Task: estimate the PBE result for a neutral P vacancy (VP) (site 2 of 4) in triclinic GaAl2P2As (P1, no. 1) (24-atom cell, from the pure elements).
Answer: formation enthalpy 3.62 eV

Q: What does PBEsol give for a neutral O vacancy (VO) (site 1 of 2) in hexagonal LiO (P-62m, no. 189) (36-atom cell, Li-rich)?
A: The formation enthalpy is -2.30 eV.

Task: estimate the r2SCAN result for a neutral S vacancy (site 1 of 3) in Sn2S3Se (P3m1) (24-atom cell, from the pure elements) (remark: doubtful: it includes the strain energy of another functional's geometry).
Answer: formation enthalpy 1.87 eV

Q: What does PBEsol give for a neutral N vacancy (VN) (site 2 of 2) in β-Si3N4 (28-atom cell, Si-rich)?
A: The formation enthalpy is 3.63 eV.

Q: What does PBEsol give for a neutral Se vacancy (VSe) in wurtzite CdSe (36-atom cell, Cd-rich)?
A: The formation enthalpy is 1.51 eV.

Task: estimate the r2SCAN+D3(BJ)-ATM result for a neutral Ti vacancy (VTi) (next to 6 Te) in trigonal Ti3Se4Te2 (P-3m1, no. 164) (36-atom cell, from the pure elements) (remark: doubtful: it includes the strain energy of another functional's geometry).
Answer: formation enthalpy 3.69 eV

Q: What does PBEsol give for neutral P on the Ga site (PGa) (site 2 of 3) in monoclinic AlGa3B2P6 (Pm, no. 6) (24-atom cell, from the pure elements) (remark: doubtful: it includes the strain energy of another functional's geometry)?
A: The formation enthalpy is 1.88 eV.

Task: estimate the PBEsol result for a neutral O vacancy (next to 2 Al) in InAlO3 (R32) (40-atom cell, from the pure elements).
Answer: formation enthalpy 5.27 eV

Q: What does PBEsol give for a neutral Cu vacancy (VCu) (8-fold site) in hexagonal CaCu5 (P6/mmm, no. 191) (36-atom cell, Ca-rich)?
A: The formation enthalpy is 1.09 eV.

Task: estimate the PBE result for a neutral Si vacancy (VSi) in hexagonal Ge3Si3N8 (P-6, no. 174) (28-atom cell, from the pure elements).
Answer: formation enthalpy 11.18 eV

Task: estimate the PBE result for a neutral Zn-on-Mg antisite (site 3 of 3) in Mg3Zn3S5Se (P3m1) (36-atom cell, from the pure elements).
Answer: formation enthalpy 1.25 eV

Task: estimate the PBE result for a neutral P vacancy (VP) (site 1 of 4) in rhombohedral InGa3P4 (R3m, no. 160) (32-atom cell, from the pure elements).
Answer: formation enthalpy 2.98 eV

Task: estimate the r2SCAN+D3(BJ)-ATM result for a neutral Sn vacancy (VSn) (site 3 of 3) in triclinic Sn3ZnO4 (P-1, no. 2) (32-atom cell, from the pure elements).
Answer: formation enthalpy 2.39 eV

Task: estimate the PET-OMat-S (machine-learned potential) result for a neutral Cu vacancy (VCu) in orthorhombic RuCuAl (Fmmm, no. 69) (24-atom cell, from the pure elements).
Answer: formation enthalpy 0.73 eV

Task: estimate the r2SCAN result for a neutral Sc vacancy (VSc) (site 2 of 3) in orthorhombic YSc3InN5 (Imm2, no. 44) (30-atom cell, from the pure elements) (remark: doubtful: it includes the strain energy of another functional's geometry).
Answer: formation enthalpy 9.99 eV

Q: What does LDA give for neutral interstitial B (B_i) in triclinic Ga3Al2BAsSb5 (P1, no. 1) (24-atom cell, from the pure elements) (remark: doubtful)?
A: The formation enthalpy is 2.23 eV.

Task: estimate the optB88-vdW result for a neutral Sc vacancy (site 3 of 3) in GaSc5N6 (P-6m2) (36-atom cell, from the pure elements) (remark: doubtful: it includes the strain energy of another functional's geometry).
Answer: formation enthalpy 10.08 eV

Task: estimate the PBEsol result for a neutral N vacancy (VN) (next to 2 Nb and 4 W) in orthorhombic Nb2WCN2 (Amm2, no. 38) (30-atom cell, from the pure elements).
Answer: formation enthalpy 3.89 eV

Q: What does PET-OMat-S (machine-learned potential) give for a neutral Si-on-Ge antisite (site 3 of 8) in Ge2Si (P3m1) (36-atom cell, Si-rich)?
A: The formation enthalpy is 0.05 eV.

Q: What does MACE-MPA-0 (machine-learned potential) give for a neutral Ni vacancy (VNi) (next to 4 Co and 8 Ni) in tetragonal MnCoNi6 (P4/mmm, no. 123) (32-atom cell, from the pure elements)?
A: The formation enthalpy is 1.82 eV.

Q: What does PBEsol give for a neutral Ba vacancy (VBa) (site 1 of 3) in tetragonal Ba3ZrSnO7 (I4mm, no. 107) (24-atom cell, from the pure elements)?
A: The formation enthalpy is 9.05 eV.

Q: What does PET-OMat-S (machine-learned potential) give for a neutral Ga vacancy (VGa) (site 1 of 2) in monoclinic Ga2S3 (30-atom cell, Ga-rich)?
A: The formation enthalpy is 3.60 eV.

Task: estimate the MACE-MPA-0 (machine-learned potential) result for a neutral Al-on-Ga antisite in GaAl3As4 (Amm2) (64-atom cell, from the pure elements).
Answer: formation enthalpy -0.26 eV

Q: What does revPBE give for a neutral S vacancy (next to 2 Mo and 1 W) in a sheet of W2MoS6 (27-atom cell, from the pure elements) (remark: doubtful: it includes the strain energy of another functional's geometry)?
A: The formation enthalpy is 2.53 eV.

Q: What does PBEsol give for a neutral Be-on-Ga antisite in Be3Ga (P-6m2) (48-atom cell, Be-rich) (remark: doubtful)?
A: The formation enthalpy is 0.70 eV.

Q: What does SevenNet-l3i5 (machine-learned potential) give for neutral interstitial In (In_i) in cubic Na3AgIn2 (Fd-3m, no. 227) (24-atom cell, from the pure elements)?
A: The formation enthalpy is 0.45 eV.

Q: What does r2SCAN+D3(BJ)-ATM give for a neutral O vacancy (VO) (site 2 of 2) in orthorhombic HInO2 (Pmn2_1, no. 31) (32-atom cell, from the pure elements)?
A: The formation enthalpy is 4.54 eV.

Task: estimate the PET-MAD-S 1.6 (machine-learned potential) result for a neutral S-on-W antisite in WMoSTe3 (P3m1) (24-atom cell, from the pure elements) (remark: doubtful: it includes the strain energy of another functional's geometry).
Answer: formation enthalpy 3.44 eV

Task: estimate the PBEsol result for neutral Pb on the Nb site (PbNb) in cubic BaPbNb2O6 (Fm-3m, no. 225) (30-atom cell, from the pure elements).
Answer: formation enthalpy 4.35 eV

Task: estimate the LDA result for a neutral Ti vacancy (VTi) in tetragonal TiN (I4/mmm, no. 139) (under +3% of biaxial strain in the (001) plane, 32-atom cell, Ti-rich) (remark: doubtful: it includes the strain energy of another functional's geometry).
Answer: formation enthalpy 4.72 eV

Q: What does PET-OMat-S+D3(BJ) (machine-learned potential) give for a neutral Br-on-As antisite in Sr3AsBr3 (Pm-3m) (28-atom cell, from the pure elements)?
A: The formation enthalpy is 0.40 eV.

Task: estimate the PBEsol result for neutral Ge on the Te site (GeTe) in monoclinic GeTe (Cm, no. 8) (under -1.6% of biaxial strain in the (10-10) plane, 32-atom cell, Ge-rich).
Answer: formation enthalpy 1.09 eV